Calculated properties

## AlMe2Cl adsorbed on Si(111), with one CH3 on each top Si atom, not dissociated, surface concentration 0.87E14 cm-2
RPBE-D3//r2SCAN+rVV10 results
remark: not checked against measurements; counts from the monomer, though the vapour can be largely dimers
adsorption energy (negative if bound): -0.42 eV

## InCl₃ on an amorphous SiO₂ film surface with [OH] = 4.1 nm⁻², not dissociated, surface concentration 0.69E14 cm-2
HSE06-D3//r2SCAN+rVV10 results
remark: the same calculation in r2SCAN+rVV10 missed its lab check; one small patch, and a learned potential made the glass; counts from the monomer, though the vapour can be largely dimers; the surface is metastable, as it has a lower form
adsorption energy (negative if bound): -1.46 eV

## C₂F₄ on the hydroxylated (0001) face of alpha-phase Al₂O₃ bearing 15.3 bridging OH nm⁻², not dissociated, surface concentration 0.73E14 cm-2
r2SCAN+rVV10 results
remark: not checked against measurements
adsorption energy (negative if bound): -0.48 eV

## SiF₄ adsorbate on the clean (0001) surface of ruthenium, not dissociated, surface concentration 0.99E14 cm-2
rev-vdW-DF2 results
remark: the same calculation in r2SCAN+rVV10 missed its lab check
adsorption energy (negative if bound): -0.21 eV